{"formula": "CaSnBi2O8", "sg": "#44", "xc": "r2SCAN0", "remark": "doubtful: it includes the strain energy of another functional's geometry", "ΔE relative to the Cmmm configuration [meV atom⁻¹]": 49.40}